Computed values

formula & symmetry & case & functional & remark & result \\
\hline
gaseous SiOF & - & name: fluorooxosilicon & G0W0@ωB97X-D3(BJ)//ωB97X-D3(BJ) & not checked against measurements & binding energy of occupied level 7, counted from the highest, with levels of like energy grouped 19.3 eV; binding energy of occupied level 8, counted from the highest, with levels of like energy grouped 19.8 eV; binding energy of occupied level 9, counted from the highest, with levels of like energy grouped 29.1 eV; binding energy of occupied level 10, counted from the highest, with levels of like energy grouped 29.8 eV; binding energy of occupied level 11, counted from the highest, with levels of like energy grouped 38.5 eV \\
amorphous oxide of In and Ga in the atomic ratio 1:2 & - & In atom (bonded to 7 O at 2.16 to 2.32 Å), melt-quench model no. 6, without defects & DFT (r2SCAN) & such values missed their lab check, which had only other elements; a learned potential made the glass & C_Q(¹¹⁵In) -69 MHz; EFG tensor asymmetry 0.44 \\
alpha-quartz SiO2 & P3221 & Ge on Si's site next to S on O's site, charge +1, spin 1/2, about C1 symmetry, nucleus: O with 1 Si at 1.63 Å and 1 Ge at 1.72 Å, 3.0 Å from the atom with the most spin & hybrid DFT (HSE06) & - & a_iso(¹⁷O) -5.30 MHz; anisotropic part b of the ¹⁷O hyperfine interaction (A∥ = a_iso + 2b) -4.42 MHz; ¹⁷O CQ -6.61 MHz; asymmetry parameter of the electric-field-gradient (EFG) tensor 0.31; integrated spin magnetization in the atom's Voronoi volume 0.024 electrons; Ns↑ − Ns↓ in the atom's PAW sphere 0.001 electrons \\
the transition state of the gas-phase ligand exchange AlH(CH3)2 + SiH(CH3)3 → AlH2(CH3) + Si(CH3)4 & - & singlet path & ωB97X-D3(BJ) & - & distance between the Si and C atoms of the bond being made 2.43 Å; Mayer bond order of the forming Si-C bond 0.40 \\
w-aluminium nitride & - & substitutional sulfur on the nitrogen site, charge 0, spin 1/2, about Cs symmetry, nucleus: N with 4 Al at 1.88 to 1.89 Å, 1.89 Å from the atom with the most spin & PBEsol on HSE06 geometries & - & ¹⁴N isotropic hyperfine coupling constant 27.0 MHz; ¹⁴N dipolar HFCC A_dip (A∥ = A_iso + 2A_dip) 0.92 MHz; ¹⁴N NQCC -0.39 MHz; integrated spin magnetization in the atom's Voronoi volume 0.032 electrons \\
SiH3F adsorbed on Si-terminated ZrSi2(021) (axes c < a < b) & - & - & rev-vdW-DF2 & this method missed its lab check on binding energies & ΔG_ads (harmonic approximation, 200 °C, 10 Pa) 0.65 eV; ΔG_ads (harmonic approximation, 300 °C, 10 Pa) 0.87 eV; ΔG_ads (harmonic approximation, 400 °C, 10 Pa) 1.10 eV \\
ferroelectric o-phase (Pca21) Hf₀.₅Zr₀.₅O₂ (001) layer between two grounded O-terminated IrO₂ (100) contacts & - & 8 cation planes thick, ordered alloy, rutile IrO2 strained to fit the film, abrupt single-domain model, polarization counted from cubic fluorite, with 1/2 O removed and 1/2 F added for each outermost cation at its top interface, at the bottom electrode & spin-polarized r2SCAN+rVV10 on geometries relaxed without spin & the same calculation in r2SCAN+rVV10 missed its lab check; an electrode reconstructed; includes any change in the interface's bonding & change in the interfacial barrier EC − EF on ferroelectric switching (P away from minus toward the electrode) 2.08 eV \\
transition state for the gas-phase abstraction reaction Al(C₂H₅)₃ + F → Al(CH₃CH)(C₂H₅)₂ + HF & - & reaction path with spin multiplicity 2 & ωB97X-D3(BJ) & - & distance between the C and H atoms of the bond being broken 3.07 Å; C-H Mayer bond order (breaking bond) 0.00; distance between the F and H atoms of the bond being made 0.94 Å; Mayer bond order of the forming F-H bond 0.91 \\
Mo(NH₃)(CO)₆_ads → Mo(NH₃)(CO)₅_ads + CO_ads on Mo₂N(001) (β phase, Mo/N surface termination) & - & - & r2SCAN+rVV10//rev-vdW-DF2 & the same calculation in rev-vdW-DF2 missed its lab check; the path may rise further; only an estimate, as no saddle converged & transition-state energy relative to the adsorbed reactant 0.01 eV \\
O diffusion along the Σ19 (116)[1-10] symmetric tilt grain boundary in bcc W & - & - & RPBE & the same calculation in r2SCAN missed its lab check & ΔE_seg (reference: most stable solute site in bulk W, negative = segregation favored) -3.33 eV \\
bilayer of PtSSe (S-Pt-Se from the bottom) sliding from AbC AcB to AbC BaC stacking & - & stacking listed bottom to top, anions in uppercase & HSE06-D3(BJ) on r2SCAN+rVV10 geometries & not checked against measurements & change in the potential step ΔV = V(vacuum above) − V(vacuum below) -184.4 mV; 2D switchable OOP polarization (half the absolute change in dipole moment per area) 0.816 pC/m \\
amorphous In-Ga-Zn oxide (In:Ga:Zn = 1:2:1) & - & Ga atom (bonded to 4 O; 3.78 Å from the defect) at an O vacancy (charge +2; the missing O was bonded to 1 In and 2 Ga; nearest metals Ga at 2.1 Å, Ga at 2.3 Å, In at 3.2 Å, In at 3.4 Å and Ga at 3.5 Å) & HSE06 on r2SCAN geometries & such values missed their lab check; a learned potential made the glass; the structure isn't a minimum in HSE06; includes a lasting rearrangement of the glass & ⁷¹Ga quadrupole coupling C_Q (eQV_zz/h) 16.1 MHz \\
ZnF₂(110) facet & - & ligand transfer F* + Hacac → acac* + HF, which hands acac to a top Zn atom (originally bonded to 5 F), lateral cell area of 1.65 nm² & r2SCAN+rVV10 & not checked against measurements; the product has a lower form & reaction energy at infinite separation of both reactants and products 0.07 eV; energy of the desorbed gaseous product relative to its adsorbed state 0.97 eV \\
the reaction AlI3* → AlI2* + I* on Al-terminated γ-TiAl(110) precovered with 17.5 F per nm² & - & 1.37 nm² cell & harmonic transition-state theory on optB88-vdW//rev-vdW-DF2 & the same calculation in rev-vdW-DF2 missed its lab check on clean surfaces' barriers; the surface itself rearranges; the layer rearranges into a higher form than its reference, and a lower one may exist; it may split as it lands; the layer has a lower arrangement that the search missed; the layer rearranges into a lower form than its reference; the search may have missed a lower arrangement of the layer; may include a further rebuilding of the surface; the path may rise further; only an estimate, as no saddle converged; may be too fast, as any rise to the separated fragments isn't counted & log10 kf(200 °C) in s⁻¹ 6.4; log10 kf(300 °C) in s⁻¹ 7.4; log10 kf(400 °C) in s⁻¹ 8.1 \\
bare TiC(100) & - & ordered monolayer of the amine C12H27N (R-NH2 → RNH2*, R = dodecyl), 3.57 molecules per nm², 1 per cell & rev-vdW-DF2 & this kind of calculation missed its lab check; such changes were mostly too negative & ΔWF upon coating -1.99 eV \\
additional W atom in carbon-doped oxide (SiCOH) with one methyl per Si atom & - & net charge +1, Fermi energy at midgap, cell average over ground-state sites & HSE06 on r2SCAN geometries & not checked against measurements; the glass is a bond-switching model & solution energy referenced to the isolated W atom -2.14 eV \\
amorphous Ga-Zn oxide (Ga:Zn = 1:1) & - & Ga atom (neighbours O at 1.89, 1.96, 2.10, 2.17 and 2.27 Å; H at 1.63 Å; nearest metal Ga at 2.97 Å; 1.63 Å from the defect) at interstitial H (charge -1; as H on metal; nearest metals Ga at 1.6 Å, Zn at 2.2 Å, Ga at 2.5 Å, Zn at 2.9 Å and Zn at 3.0 Å) & LAK ΔSCF on r2SCAN geometries & not checked against measurements; a learned potential made the glass; usually not the lowest form at this charge; without the cell's charged background, about 0.2 eV higher per unit of positive charge & Ga 2p BE shift vs. mean Ga BE of the defect-free film -0.21 eV \\
bare Ge(100) p(2×2) surface with tilted dimers & - & Cl atom (in Cl5Si2; bonded to Si; Cl-Si 2.08 Å) of reacted Si2Cl6 (split into Cl5Si2 (on Ge) and Cl (on Ge)), θ = 0.78 nm⁻² & r2SCAN on r2SCAN+rVV10 geometries & other products may be lower & Bader atomic charge q(Cl) in the electronic ground state -0.73 e; Bader charge on Cl in the core-hole state, including the charge of the hole -0.03 e; gain in QTAIM electron population of the adsorbate due to the core hole (exaggerates the charge transfer) 0.21 \\
the reaction Co(CO)3(NO)* → Co(CO)3* + NO* on Si-terminated CoSi2(111) precovered with 5.4 N per nm² & - & 1.12 nm² cell & harmonic transition-state theory on rev-vdW-DF2 & this method missed its lab check on clean surfaces' barriers; the layer has a lower arrangement that the search missed; the barrier may be too high, as the path starts above the reactants' lowest state; the saddle has no imaginary mode on a rigid slab; the surface itself rearranges; the layer rearranges into a higher form than its reference, and a lower one may exist; may include a further rebuilding of the surface; the layer is metastable & log10 of the probability of reaction per impinging gas molecule at 300 °C, provided the layer does not block it 0.0 \\
amorphous In-Ga-Zn-O (In:Ga:Zn = 3:1:1) & - & O atom (bonded to 3 In and 1 Ga; 2.81 Å from the defect) at an O vacancy holding one H (charge +1; as H on metal; the missing O was bonded to 4 In; nearest metals In at 2.1 Å, In at 2.2 Å, In at 2.6 Å, In at 2.6 Å and In at 3.7 Å) & DFT (r2SCAN) & not checked against measurements; a learned potential made the glass; without the cell's charged background, about 0.2 eV higher per unit of positive charge; with the core hole its sign may differ & initial-state O 1s core-level binding energy shift relative to the O average in the defect-free film 0.87 eV; initial-state O 1s core-level binding energy shift relative to the same atom in the defect-free structure 0.24 eV \\
amorphous oxide of In and Zn in the atomic ratio 1:2 & - & Zn atom (bonded to 4 O; 2.65 Å from the defect) at interstitial H (charge -1; as a hydroxyl; nearest metals Zn at 2.5 Å, Zn at 2.6 Å, Zn at 2.7 Å, Zn at 2.8 Å and Zn at 2.9 Å) & LAK on r2SCAN geometries & such values missed their lab check; a learned potential made the glass; it may ionize in a larger cell; metals trap two of the electrons, and in HSE06 such forms are almost never as stable as charge +1; includes a lasting rearrangement of the glass & QCC C_Q for Zn-67 27.5 MHz \\
H-terminated Si(001)-(2×1) & - & band of the rock of SiH2 bonded to two Si (one mode per cell) at the reacting site before the step H* + H* → H2(g) (with both atoms from the first of two neighbouring top atoms that aren't dimerised (SiH-H and SiH-H); each site atom also has an outer H), lateral cell size 2.4 nm² & rev-vdW-DF2 & not checked against measurements; less sure, as it couples to atoms that were held & IR intensity per cell from the dynamic dipole normal to the surface 0.0 km/mol \\
single Pb adatom on the Hf(0001) surface & - & - & DFT-PBEsol & - & minimum adatom–Hf distance at the TS of the lowest-barrier hop 3.00 Å; adatom height at the transition state of the easiest hop, relative to the clean surface's outermost atom 2.43 Å; abs(μ_spin) on the adatom (Hirshfeld, easiest-hop saddle) 0.00 μ_B \\
hydroxylated wurtzite ZnO(0001) with a bridging OH density of 5.6 × 10¹⁴ cm⁻² & - & B atom (bonded to 3 F, and to O of the surface) of intact adsorbed BF3, θ = 0.92 nm⁻² & r2SCAN+rVV10 & the slab has an unscreened polarization field; a bond of the surface opens & d_min(B–F) 1.36 Å; longest B–F bond 1.48 Å; boron–oxygen bond distance to the surface 1.43 Å; height relative to the topmost heavy atom of the surface before adsorption 1.2 Å \\
CCCC(CF)O on Al/Cu-terminated η2-CuAl(001) (axis setting b < c < a) & - & - & optB88-vdW//rev-vdW-DF2 & the same calculation in rev-vdW-DF2 missed its lab check; the surface itself rearranges & E_form using CH₄, H₂O, HF and H₂ gases as references 8.52 eV \\
fluorine-passivated Si₀.₅Ge₀.₅(100)-2×1 surface with a single F bonded to every dimer atom & - & etch step (*Si)2SiF2 + F2(g) → (*Si)SiF3 + *SiF (F2 breaking the Si-Si back bond; once the site has reacted with 1 F2), scission of the 2.34 Å bond at the Si center initially coordinated by F (1.59 Å), F (1.59 Å), Si (2.33 Å) and Si (2.34 Å), 1.22 nm² cell & r2SCAN+rVV10 & one random arrangement of the alloy & change in outward dipole moment per cell after the reaction step and removal of any gaseous product, relative to the surface before the step -0.02 e Å \\
Ni_ad on the Se-terminated surface of free-standing monolayer MoSSe (Janus 2H) & - & - & r2SCAN+rVV10 & not checked against measurements & uncharged-defect formation energy (μ_Ni from bulk fcc Ni) 2.11 eV \\
the gas-phase oxidative addition RhCl(CO)2 + HBr → RhHBrCl(CO)2 & - & - & transition-state theory with Eckart tunneling on ωB97M-V//ωB97X-D3(BJ) & this method missed its lab check on rates; overstated, as the saddle lies below the reactants; may be far slower at low pressure & log10 of the bimolecular rate constant in cm³/(molecule·s) at 100 °C (high-pressure limit) -9.9; log10 of the bimolecular rate constant in cm³/(molecule·s) at 200 °C (high-pressure limit) -10.5; log10 of the bimolecular rate constant in cm³/(molecule·s) at 300 °C (high-pressure limit) -10.9; log10 of the bimolecular rate constant in cm³/(molecule·s) at 400 °C (high-pressure limit) -11.2 \\
SiH₂Cl₂ adsorbate on Si-terminated TaSi₂(101̄2) bearing 7.9 Br atoms nm⁻² & - & simulation cell of 1.53 nm² in the surface plane & r2SCAN+rVV10//rev-vdW-DF2 & the same calculation in rev-vdW-DF2 missed its lab check on clean surfaces; the surface itself rearranges; an adsorbed state may be short-lived; it may split as it lands; the layer has a lower arrangement that the search missed; may include a further rebuilding of the surface; it binds differently on the clean surface & adsorption energy relative to that on the clean surface (positive = destabilized) 0.58 eV \\
amorphous In-Ga-Zn-O (In:Ga:Zn = 1:1:2) & - & O atom (bonded to 2 In and 1 Zn; 2.79 Å from the defect) at an O vacancy (charge +2; the missing O was bonded to 1 In and 2 Ga; nearest metals Ga at 1.8 Å, In at 2.4 Å, Ga at 2.7 Å, Ga at 3.2 Å and In at 3.6 Å) & DFT (r2SCAN) & such values missed their lab check; a learned potential made the glass & ¹⁷O C_Q 4.40 MHz; EFG tensor asymmetry 0.85 \\
amorphous oxide of Ga and Zn in the atomic ratio 5:1 & - & O atom (bonded to 3 Ga; 3.16 Å from the defect) at an O vacancy holding one H (charge -1; as H on metal; the missing O was bonded to 2 Ga and 2 Zn; nearest metals Zn at 1.6 Å, Ga at 1.8 Å, Ga at 2.1 Å, Zn at 2.2 Å and Ga at 3.2 Å) & HSE06 on r2SCAN geometries & such values missed their lab check; a learned potential made the glass; metals trap two of the electrons & ¹⁷O C_Q 5.17 MHz \\
Cl-covered Ir(100) at a coverage of 0.9 Cl atoms/nm², starting from the clean surface & - & reaction Cl(g) → Cl(surface), lateral cell area of 1.18 nm² & rev-vdW-DF2//r2SCAN+rVV10 & r2SCAN+rVV10 missed its lab check & mean energy of reaction for building up this coverage from zero -3.49 eV \\